Formula	Space group	Case	Theory	Remark	Result	experiment
BiSeI(010)	Pnma	6.3 Å thick	PBEsol	-	IP 5.5 eV	BiSeI (Pnma): ionisation energy 6.3 eV (approximate; BiOI contamination observed on sample surface)
GeSi₄C(112̄0)	P3m1	7.3 Å thick	PBE	-	DOS near EF (about ±0.2 eV) 0.206 states/eV per atom	-
Zn₂GeSiN₄	Pc	-	PBE	-	formation energy per atom -0.4 eV/atom	-
Sn₇GeSi₄C₄	Cm	-	PET-OMat-S (machine-learned potential)	-	average volume per atom 19 Å³/atom	-
ZrSiC₂(112̄0)	R3m	5.0 Å thick	PET-OMAD-S (machine-learned potential)	-	γ_surf 1.6 J m-2	-
Cd₂Zn₂SeTe₃	Pmm2	-	LDA	-	me* 0.04 m₀	-
NbVC	P3m1	-	r²SCAN	-	average volume per atom 13 Å³/atom	-
Ga₃Al₃P₅As	P3m1	neutral vacant Ga site (Va(Ga)) (site 3 of 3), 36-atom supercell, referenced to the pure elements	WC	doubtful: it includes the strain energy of another functional's geometry	energy of formation 4.1 eV	-